Task: estimate the r²SCAN+rVV10 result for Rb3Er3PaS8 in R-3m.
Answer: total magnetization excluding 4f moments 0.00 μB per formula unit